Calculated properties

Crystal; Space group; Theory; ΔE_f [eV per atom]
Al4 O7 Sr1; C2/c; r2SCAN meta-GGA; -3.32